DFT results

r2SCAN+rVV10 run on hydroxylated α-cristobalite SiO₂(101) (4.9 OH/nm², single silanols), etch step (*CH2)SiF(CH3)2 + HF(g) + NH3(g) → *CH3 + NH3(g) + SiF2(CH3)2(g) (HF breaking the last Si-C back bond, with NH3 as the proton's relay), 1.63 nm² cell (remark: not checked against measurements) finished: reaction energy ΔEr (free reactants → free products) = -1.16 eV, E(adsorbed products) − E(separated reactants) = -2.25 eV, energy cost of releasing both volatile products from the surface into the gas phase = 1.09 eV
r2SCAN+rVV10 run on InF₃(011̄2) facet, ligand transfer F* + SiCl4 → Cl* + SiFCl3, which hands Cl to a top In atom (originally bonded to 6 F; already with 1 Cl in place of as many F), 1.17 nm² cell (remark: not checked against measurements; other bonds change too) finished: reaction energy to the adsorbed products, referenced to the separated reactants, excluding desorption = -0.94 eV
RPBE//rev-vdW-DF2 run on reaction Zr(CH2)(CH3)Cp2* → Zr(CH3)Cp2* + CH2* on Al-terminated D023-ZrAl3(110) (remark: this method puts whole depositions too far uphill) finished: reaction energy at infinite separation of the adsorbed species = -0.07 eV
rev-vdW-DF2 run on reaction Rh(C2H4)2(acac)* + O* → Rh(C2H4)2* + CH3C(O)2CHC(CH3)O* on Rh(100), acac: acetylacetonate (remark: this method puts whole depositions too far uphill) finished: reaction energy at infinite separation of the adsorbed species = -0.16 eV
optB88-vdW//rev-vdW-DF2 run on surface reaction Ti(CH₃)_ads → Ti(CH₂)_ads + H_ads on Ti₅Si₃(0001), Si/Ti termination (remark: this method puts whole depositions too far uphill; the program warned about an electronic state) finished: reaction energy at infinite separation of the adsorbed species = -0.83 eV
ωB97M-V//r2SCAN+rVV10 run on hydroxylated wurtzite ZnO(0001) surface with a bridging OH density of 5.6 nm⁻², reaction OH* + N2H4 → NHNH2* + H2O (surface group's replacement), 1.08 nm² cell (remark: not checked against measurements; the polar slab has an unscreened field) finished: reaction energy at the most stable site found, from separated reactants to separated products = -0.32 eV
HSE06-D3(BJ)//r2SCAN+rVV10 with a ωB97M-V cluster correction run on (2×1)-reconstructed Si₀.₅Ge₀.₅(100) surface with each dimer atom terminated by one chlorine atom, etch step (*Ge)2GeCl2 → the surface without it + GeCl2(g) (GeCl2 leaving; once the site has reacted with 1 HCl), at the Ge that starts bonded to Cl at 2.17, Cl at 2.18, Ge at 2.45 and Ge at 2.46 Å, whose 2.45 Å bond breaks, whose 2.46 Å bond breaks, 1.22 nm² cell (remark: r2SCAN+rVV10 missed its lab check on desorption; includes the strain of a crowded layer; one random arrangement of the alloy) finished: energy change on reaction to the separated products = 2.10 eV, E_des of the gaseous product = 0.60 eV
RPBE//rev-vdW-DF2 run on reaction Cu(Cp)* → Cu(cyclo[CCHCHCHCH])* + H* on Cu(111) (remark: this method puts whole depositions too far uphill; an adsorbate's ring lies on the surface, and has nearly left its metal) finished: reaction energy at infinite separation of the adsorbed species = 1.43 eV
r2SCAN on r2SCAN+rVV10 geometries run on amorphous InGaZnO4, reaction Zn-O + CH3OH → Zn-OCH3 + H-O of one molecule with one Zn-O bond, at one 2.05 Å bond picked for a low transition state, with the attacked Zn bonded to 4 O, and the leaving O to 2 Ga and 2 Zn at angles of 99°, 113° and 126° to the bond (remark: the same calculation in r2SCAN+rVV10 missed its lab check on reaction energies; a learned potential made the glass; other bonds change too; the search is unsure in glasses with a metal; the molecule falls apart with no barrier) finished: net reaction energy E_rxn (reference: molecule in vacuum and empty glass matrix, negative values favorable) = 1.12 eV
r2SCAN+rVV10//rev-vdW-DF2 run on the reaction Hf(N(CH3)2)3Cp(NH)* + H* → Hf(N(CH3)2)2Cp(NH)* + HN(CH3)2* on Hf/N-terminated HfN(100) (remark: this method puts whole depositions too far uphill) finished: reaction energy at infinite separation of the adsorbed species = 0.35 eV
rev-vdW-DF2 run on the reaction SiCl2* → SiCl* + Cl* on Si-terminated Mo3Si(110) precovered with 14.8 F per nm², 1.35 nm² cell (remark: not checked against measurements; the surface itself rearranges; the layer rearranges into a lower form than its reference; the layer rearranges into a higher form than its reference, and a lower one may exist; the layer has a lower arrangement that the search missed; may include a further rebuilding of the surface) finished: reaction energy at infinite separation of the adsorbed species = 0.14 eV
r2SCAN+rVV10//rev-vdW-DF2 run on surface reaction SiI₂OCH(CH₃)₂_ads → SiIOCH(CH₃)₂_ads + I_ads on C54-type TiSi₂(131) terminated by both Si and Ti atoms (axis convention a < b < c) (remark: not checked against measurements) finished: reaction energy at infinite separation of the adsorbed species = -1.31 eV